Computed values

| formula | symmetry | system | theory | remark | ⁸⁹Y HFC principal value (smallest in magnitude) [MHz] | yttrium-89 principal hyperfine coupling of intermediate magnitude [MHz] | ⁸⁹Y principal hyperfine coupling constant (largest in magnitude) [MHz] |
|---|---|---|---|---|---|---|---|
| HfSiO4 | I4_1/amd | Ti-on-Hf substitution neighboring an Y-on-Hf substitution, charge 0, spin 1/2, about C1 symmetry, nucleus: Y with 8 O at 2.20 to 2.43 Å, part of the defect, 2.33 Å from the atom with the most spin | DFT-HSE06 | the isotropic part lacks core polarization | 0.28 | 1.72 | 1.79 |
| ordered Hf0.5Zr0.5O2 | Pc | F-on-O substitution neighboring an Y-on-Hf substitution, polar orthorhombic phase, Hf and Zr in alternate (001) planes, charge +1, spin 1/2, on the O site with 2 Hf and 1 Zr at a mean 2.11 Å, about C1 symmetry, nucleus: Y with 1 F at 2.20 Å and 6 O at 2.20 to 2.35 Å, part of the defect, 2.35 Å from the atom with the most spin | DFT-HSE06 | a lower, rearranged state exists; the isotropic part lacks core polarization | 0.11 | 1.84 | 1.94 |